DFT results

## HfGeTe4(010) [Cmc21] contacted by HoRh(110) [Pm-3m]
r2SCAN+rVV10 with HSE06 band edges results
remark: this method failed a lab check: a barrier's change between two metals on one substrate; 4f levels left out
electron barrier height: 0.271 eV
hole barrier height: 0.381 eV

## ZrO2(210) [Pca21] contacted by WN(0001) [P-6m2]
r2SCAN+rVV10 with HSE06 band edges results
remark: this method failed a lab check: a barrier's change between two metals on one substrate
electron barrier height: 1.71 eV
hole barrier height: 3.79 eV

## CdSe(110) [F-43m] contacted by Ba2Nb5O9(001) [P4/mmm]
r2SCAN+rVV10 with HSE06 band edges results
remark: this method failed a lab check: a barrier's change between two metals on one substrate
electron barrier height: -0.796 eV
hole barrier height: 2.19 eV

## IrF3(11-20) [R-3c] contacted by Ta(110) [Im-3m], fit 3
r2SCAN+rVV10 with HSE06 band edges results
remark: this method failed a lab check: a barrier's change between two metals on one substrate
electron barrier height: 2.37 eV
hole barrier height: 0.857 eV

## Pr2O3(0001) [P-3m1] contacted by Ag(111) [Fm-3m]
r2SCAN+rVV10 with HSE06 band edges results
remark: this method failed a lab check: a barrier's change between two metals on one substrate; 4f levels left out
electron barrier height: 1.98 eV
hole barrier height: 3.22 eV

## SrGa4O7(001) [C2/c] contacted by Nb(110) [Im-3m]
r2SCAN+rVV10 with HSE06 band edges results
remark: this method failed a lab check: a barrier's change between two metals on one substrate
electron barrier height: 0.288 eV
hole barrier height: 4.09 eV

## Fm-3m Au(110) on P-3m1 La2O3(01-11), fit 4
r2SCAN+rVV10 with HSE06 band edges results
remark: this method failed a lab check: a barrier's change between two metals on one substrate
electron barrier height: 2.87 eV
hole barrier height: 2.40 eV

## Cu(111) in contact with SrO-terminated SrTiO3(001)
r2SCAN+rVV10 with HSE06 band edges results
electron barrier height: 1.49 eV

## I41md TaAs(103) on R-3m NaYS2(0001)
r2SCAN+rVV10 with HSE06 band edges results
remark: this method failed a lab check: a barrier's change between two metals on one substrate
electron barrier height: 2.83 eV
hole barrier height: 0.350 eV

## Pt(111) on YF3(111) (β-YF3 structure)
r2SCAN+rVV10 with HSE06 band edges results
electron barrier height: 5.26 eV

## Ga4GeO8(001) [C2/m] contacted by Zr(10-11) [P63/mmc]
r2SCAN+rVV10 with HSE06 band edges results
remark: this method failed a lab check: a barrier's change between two metals on one substrate
electron barrier height: 0.253 eV
hole barrier height: 4.00 eV

## In(101)–ML SnSe interface
r2SCAN+rVV10 with HSE06 band edges results
remark: this method failed a lab check: a barrier's change between two contacts, against spectra
electron barrier height: 0.581 eV
hole barrier height: 0.964 eV

## MoSi2 on Ga2AsSb(110)
r2SCAN with HSE06 band edges results
remark: this method failed a lab check: a barrier's change between two contacts on one III–V crystal; this method failed a lab check: a barrier's change between two nitrides or other such compounds on Si or Ge
electron barrier height: 0.0856 eV
hole barrier height: 0.326 eV

## Tl(0001) in contact with CaF2(110)
r2SCAN+rVV10 with HSE06 band edges results
electron barrier height: 3.73 eV

## CaZrO3(001) [Pnma] contacted by NiSb2(110) [Pnnm]
r2SCAN+rVV10 with HSE06 band edges results
remark: this method failed a lab check: a barrier's change between two metals on one substrate
electron barrier height: 1.91 eV
hole barrier height: 3.72 eV

## Ca2SnO4(010) [Pbam] contacted by LaRh(010) [Cmcm]
r2SCAN+rVV10 with HSE06 band edges results
remark: this method failed a lab check: a barrier's change between two metals on one substrate
electron barrier height: 1.07 eV
hole barrier height: 3.41 eV